PET-OMat-S (machine-learned potential) predicts that WMoO$_{6}$ [Amm2] has a V/N of 14.4 Å3/atom. PBEsol gives bismuth scandium oxide [R3m] a calculated band-gap energy of 2.75 eV. r2SCAN+rVV10 predicts that HfSi$_{6}$C$_{7}$ [R3m] has a V/N of 11.0 Å3/atom. PET-MAD-S 1.6 (machine-learned potential) predicts that Ga$_{5}$Al$_{3}$N$_{8}$ [P3m1] ([1-100] axis strained uniaxially by +0.5%) has an E$_{strained}$ − E$_{unstrained}$ of 0.292 meV atom⁻¹ and a tension-positive uniaxial stress of 1.621 GPa.